First-principles data

Crystal & Symmetry & Theory & Volume [A^3/atom] \\
\hline
SrSe$_{2}$ & C2/c & PBEsol & 28.1 \\